[optB88-vdW//r2SCAN+rVV10] clean (100) surface of TiN, reaction RuO4 → RuO3* + O* at a full inhibitor layer of butylphosphonic acid (bound by BuPO3H2 → PC4H10O3* + ½ H2; 5.6 per nm²), less one molecule per cell,, 1.78 nm² cell (remark: not checked against measurements; a surface atom is drawn up, over an unknown barrier; from a constrained structure, not a true saddle; its electronic state is in doubt): transition-state energy relative to the separated reactants = -2.58 eV, ΔETS = ETS(with inhibitor) − ETS(without inhibitor), best site on each surface = 3.49 eV
[r2SCAN+rVV10] borophosphosilicate glass with three B and two P to 14 Si (modelled as Si28B6P4O75), reaction P-O + H2 → P-H + H-O of one molecule with one P-O bond, at one 1.57 Å bond picked as typical, with the attacked P bonded to 4 O, and the leaving O to 1 P and 1 Si at an angle of 128° to the bond (remark: barely checked against measurements; the glass is a bond-switching model; probably about 0.2 eV too low, to judge by coupled cluster on molecules; the highest of 2 saddles; the H passes by way of another atom; a higher saddle may lie on the way): saddle-point energy (isolated molecule + pristine glass taken as zero) = 2.13 eV, barrier to reaction from the molecule's energetically most favourable state beside the bond = 2.22 eV
[r2SCAN on r2SCAN+rVV10 geometries] Si40O40N18C10H14 model of amorphous SiOCN with 11 at.% hydrogen, reaction Si-N + H2 → Si-H + H-N of one molecule with one Si-N bond, mean over 3 typical bonds (remark: barely checked against measurements; the glass is a bond-switching model; probably about 0.2 eV too low, to judge by coupled cluster on molecules; at some sites the attacked bond doesn't fully break; at some sites a higher saddle may lie on the way): saddle-point energy (isolated molecule + pristine glass taken as zero) = 2.72 eV, barrier to reaction from the molecule's energetically most favourable state beside the bond = 1.72 eV
[optB88-vdW//r2SCAN+rVV10] bare W(110), reaction HfCp(NMe2)3 → C11H22HfN3* + H* (by C-H scission; HfCp(NMe2)3 = (cyclopentadienyl)tris(dimethylamido)hafnium) at a full inhibitor layer of hexanethiol (bound by HexSH → C6H13S* + ½ H2; 6.1 per nm²), 1.48 nm² cell (remark: not checked against measurements; from a constrained structure, not a true saddle; other bonds change too; the inhibitors move aside, over an unknown barrier): transition-state energy relative to the separated reactants = 11.91 eV, ETS − EIS, with the adsorbed state as initial state (IS) = 12.48 eV, ΔETS = ETS(with inhibitor) − ETS(without inhibitor), best site on each surface = 14.43 eV
[optB88-vdW//r2SCAN+rVV10] amorphous HfO2 with 6.7 OH/nm², reaction O-H* + Ru(EtCp)2 → O-Ru(EtCp)* + EtCpH (Ru(EtCp)2 = bis(ethylcyclopentadienyl)ruthenium) at a full inhibitor layer of (dimethylamino)trimethylsilane (bound by SiMe3(NMe2) + H* → SiC3H9* + C2H7N; 2.5 per nm²), 1.19 nm² cell (remark: not checked against measurements; an unconfirmed saddle; one patch of a glass that a learned potential made): transition-state energy relative to the separated reactants = 1.94 eV, ETS − EIS, with the adsorbed state as initial state (IS) = 3.10 eV, ΔETS = ETS(with inhibitor) − ETS(without inhibitor), best site on each surface = 1.54 eV
[rev-vdW-DF2//r2SCAN+rVV10] wurtzite CoO(0001) with 5.7 bridging OH per nm² (a model of cobalt's native oxide), reaction C6H6N* + H2O → aniline + OH* at a full inhibitor layer of aniline (bound by aniline + OH* → C6H6N* + H2O; 3.6 per nm²), 1.40 nm² cell (remark: r2SCAN+rVV10 missed its lab check on layers' densities and losses; this method nearly closes the oxide's gap): transition-state energy relative to the separated reactants = -0.53 eV, reaction energy to the adsorbed products, relative to the separated reactants = -0.56 eV, overall reaction energy, separated reactants to separated products = 0.37 eV, energy of the separated products relative to the separated reactants, with surface annealing = -0.02 eV, desorption energy of the gaseous by-product = 0.93 eV
[rev-vdW-DF2//r2SCAN+rVV10] bare molybdenum(110), reaction Ru(EtCp)2 → C14H17Ru* + H* (by C-H scission; Ru(EtCp)2 = bis(ethylcyclopentadienyl)ruthenium) at a full inhibitor layer of trimethoxy(propyl)silane (bound by Si(nPr)(OMe)3 → SiC5H13O2* + CH2O* + ½ H2; 2.0 per nm²), 1.54 nm² cell (remark: not checked against measurements; an unconfirmed saddle): transition-state energy relative to the separated reactants = 0.47 eV, ETS − EIS, with the adsorbed state as initial state (IS) = 1.16 eV, ΔETS = ETS(with inhibitor) − ETS(without inhibitor), best site on each surface = 3.16 eV
[r2SCAN+rVV10] Cu2O(100) with bridging OH at an areal density of 5.6/nm², standing in for copper's native oxide, reaction [C6H6N]* + Hf(NMe2)4 → NMe2* + [C6H6N]Hf(NMe2)3 (Hf(NMe2)4 = tetrakis(dimethylamido)hafnium) at a full inhibitor layer of aniline (bound by aniline + OH* → C6H6N* + H2O; 4.2 per nm²), less one molecule per cell,, 1.43 nm² cell (remark: not checked against measurements; a higher saddle may lie on the way; an unconfirmed saddle): transition-state energy relative to the separated reactants = 1.63 eV, ETS − EIS, with the adsorbed state as initial state (IS) = 2.56 eV
[ωB97M-V//r2SCAN+rVV10] amorphous SiO2 with 4.1 OH/nm², reaction O-H* + Ru(chd)(CO)3 → O-Ru(CO)3(chd·H)* (Ru(chd)(CO)3 = tricarbonyl(1,3-cyclohexadiene)ruthenium) at a full inhibitor layer of bis(dimethylamino)dimethylsilane (bound by SiMe2(NMe2)2 + H* → SiC4H12N* + C2H7N; 2.1 per nm²), less one molecule per cell,, 1.45 nm² cell (remark: not checked against measurements; an unconfirmed saddle; one patch of a glass that a learned potential made; the reference layer relaxed to a lower form; the slab has a lower form): transition-state energy relative to the separated reactants = 0.84 eV, ETS − EIS, with the adsorbed state as initial state (IS) = 1.61 eV, ΔETS = ETS(with inhibitor) − ETS(without inhibitor), best site on each surface = 0.94 eV
[r2SCAN+rVV10] bare copper(111), reaction Hf(NMe2)4 → Hf(NMe2)3* + NMe2* (Hf(NMe2)4 = tetrakis(dimethylamido)hafnium) at a full inhibitor layer of benzotriazole (bound by benzotriazole → C6H4N3* + ½ H2; 4.7 per nm²), 1.48 nm² cell (remark: not checked against measurements; a surface atom is drawn up, over an unknown barrier; from a constrained structure, not a true saddle): transition-state energy relative to the separated reactants = 3.07 eV, ETS − EIS, with the adsorbed state as initial state (IS) = 3.76 eV
[r2SCAN+rVV10] Si2N2O with an amorphous structure, reaction Si-O + HF → Si-F + H-O of one molecule with one Si-O bond, mean over 3 typical bonds (remark: barely checked against measurements; a learned potential made the glass; probably about 0.2 eV too low, to judge by coupled cluster on molecules; at some sites the attacked bond doesn't fully break; at some sites a higher saddle may lie on the way): saddle-point energy (isolated molecule + pristine glass taken as zero) = 1.51 eV, barrier to reaction from the molecule's energetically most favourable state beside the bond = 1.72 eV
[HSE06-D3(BJ)//r2SCAN+rVV10] a-Si3N4 with 4.3 NH2/nm² and 4.3 NH/nm², reaction [CH3O3S]* + Ru(EtCp)2 → EtCp* + [CH3O3S]Ru(EtCp) (Ru(EtCp)2 = bis(ethylcyclopentadienyl)ruthenium) at a full inhibitor layer of methanesulfonic acid (bound by MeSO3H + NH2* → CH3SO3* + NH3; 3.4 per nm²), less one molecule per cell,, 1.16 nm² cell (remark: not checked against measurements; from a constrained structure, not a true saddle; its edge-sharing tetrahedra may be unusually reactive; one patch of a glass that a learned potential made; the slab has a lower form): transition-state energy relative to the separated reactants = 4.62 eV, ETS − EIS, with the adsorbed state as initial state (IS) = 5.60 eV
[rev-vdW-DF2//r2SCAN+rVV10] amorphous InGaZnO4 with 6.9 OH/nm², reaction O-H* + Si(OEt)4 → O-Si(OEt)3* + EtOH (first ligand exchange), 1.16 nm² cell (remark: r2SCAN+rVV10 missed its lab check on barriers; one patch of a glass that a learned potential made): transition-state energy relative to the separated reactants = -0.43 eV, activation energy of the reverse reaction starting from the adsorbed products = 1.19 eV, ΔE‡_overall, largest rise from any state to a subsequent one, desorption step included = 0.70 eV
[optB88-vdW//r2SCAN+rVV10] amorphous TiO2 with 4.1 OH/nm², reaction O-H* + Hf(NMe2)4 → O-Hf(NMe2)3* + HNMe2 (Hf(NMe2)4 = tetrakis(dimethylamido)hafnium) at a full inhibitor layer of aniline (bound by aniline + OH* → C6H6N* + H2O; 2.7 per nm²), 1.46 nm² cell (remark: not checked against measurements; one patch of a glass that a learned potential made): transition-state energy relative to the separated reactants = -1.42 eV, ETS − EIS, with the adsorbed state as initial state (IS) = 1.07 eV, ΔETS = ETS(with inhibitor) − ETS(without inhibitor), best site on each surface = 0.75 eV
[HSE06-D3(BJ)//r2SCAN+rVV10] amorphous Al2O3 with 7.2 OH/nm², reaction [C5H7O2]* + Mo(NtBu)2(NMe2)2 → NMe2* + [C5H7O2]Mo(NtBu)2(NMe2)* (Mo(NtBu)2(NMe2)2 = bis(tert-butylimido)bis(dimethylamido)molybdenum) at a full inhibitor layer of acetylacetone (enol) (bound by Hacac + OH* → C5H7O2* + H2O; 3.6 per nm²), less one molecule per cell,, 1.11 nm² cell (remark: not checked against measurements; a lower path may exist; one patch of a glass that a learned potential made; the slab has a lower form): transition-state energy relative to the separated reactants = 1.88 eV
[r2SCAN+rVV10] bare ruthenium(0001), reaction [C11H19O2]* + HfCp(NMe2)3 → NMe2* + [C11H19O2]Hf(C5H5)(NMe2)2* (HfCp(NMe2)3 = (cyclopentadienyl)tris(dimethylamido)hafnium) at a full inhibitor layer of 2,2,6,6-tetramethyl-3,5-heptanedione (enol) (bound by Hthd → C11H19O2* + ½ H2; 1.9 per nm²), 1.57 nm² cell (remark: not checked against measurements; from a constrained structure, not a true saddle): transition-state energy relative to the separated reactants = 2.38 eV, ETS − EIS, with the adsorbed state as initial state (IS) = 3.08 eV
[RPBE//r2SCAN+rVV10] bare platinum(111), reaction Ru(chd)(CO)3 → Ru(chd)(CO)2* + CO* (Ru(chd)(CO)3 = tricarbonyl(1,3-cyclohexadiene)ruthenium), 1.07 nm² cell (remark: r2SCAN+rVV10 missed its lab check on barriers; a lower path may exist; its electronic state is in doubt): transition-state energy relative to the separated reactants = -0.34 eV
[r2SCAN+rVV10] Si(100)-(2×1) with H-Si-Si-H surface dimers (one H per dimer atom), reaction MoO2Cl2 → MoO2Cl* + Cl* (opening one of the surface's Si-Si bonds), 1.18 nm² cell (remark: this method missed its lab check on barriers; a lower path may exist; a spin crossing wasn't calculated; other bonds change too): transition-state energy relative to the separated reactants = 0.76 eV, largest barrier from any local minimum along the path = 1.79 eV
[r2SCAN on r2SCAN+rVV10 geometries] amorphous hydrogenated silicon carbide (a-SiC:H) containing 42 at.% hydrogen (Si40C44H60 model), reaction Si-Si + H2O → Si-OH + H-Si of one molecule with one Si-Si bond, mean over 3 typical bonds (remark: barely checked against measurements; the glass is a bond-switching model; probably about 0.2 eV too low, to judge by coupled cluster on molecules; many such bonds gave no path): saddle-point energy (isolated molecule + pristine glass taken as zero) = 2.75 eV, barrier to reaction from the molecule's energetically most favourable state beside the bond = 2.82 eV
[PBE0-D3(BJ) on r2SCAN+rVV10 geometries] porous OSG (SiCOH) network of composition Si27C18O45H54 with three Si atoms for every two methyl groups, reaction Si-CH3 + HCl → Si-Cl + CH4 of one molecule with one Si-CH3 bond, lowest found in a search over such bonds (remark: barely checked against measurements; the glass is a bond-switching model; probably about 0.2 eV too low, to judge by coupled cluster on molecules): saddle-point energy (isolated molecule + pristine glass taken as zero) = 1.50 eV
[rev-vdW-DF2//r2SCAN+rVV10] amorphous MoO3 with 4.1 OH per nm² (a model of molybdenum's native oxide), reaction O-[C3H9Si]* + HfCl4 → O-HfCl3* + [C3H9Si]Cl at a full inhibitor layer of (dimethylamino)trimethylsilane (bound by SiMe3(NMe2) + H* → SiC3H9* + C2H7N; 2.7 per nm²), 1.46 nm² cell (remark: not checked against measurements; an unconfirmed saddle; one patch of a glass that a learned potential made): transition-state energy relative to the separated reactants = 0.69 eV, ETS − EIS, with the adsorbed state as initial state (IS) = 1.45 eV
[r2SCAN+rVV10] amorphous ZrSiO4, reaction Zr-O + H2O → Zr-OH + H-O of one molecule with one Zr-O bond, at one 2.07 Å bond picked for a low transition state, with the attacked Zr bonded to 5 O, and the leaving O to 3 Zr at angles of 99° and 155° to the bond (remark: barely checked against measurements; a learned potential made the glass; other bonds change too; probably about 0.2 eV too low, to judge by coupled cluster on molecules; the search is unsure in glasses with a metal; the attacked bond doesn't fully break): saddle-point energy (isolated molecule + pristine glass taken as zero) = -0.98 eV, barrier to reaction from the molecule's energetically most favourable state beside the bond = 0.43 eV
[r2SCAN+rVV10] amorphous Si46N32C26H28 (SiCN:H, [H] = 21 at.%), reaction Si-N + NH3 → Si-NH2 + H-N of one molecule with one Si-N bond, at one 1.73 Å bond picked as typical, with the attacked Si bonded to 1 H, 2 N and 1 C, and the leaving N to 3 Si at angles of 123° and 126° to the bond (remark: barely checked against measurements; the glass is a bond-switching model; this glass's gap and easiest reactions may be those of defects; probably about 0.2 eV too low, to judge by coupled cluster on molecules; the attacked bond doesn't fully break): saddle-point energy (isolated molecule + pristine glass taken as zero) = 2.76 eV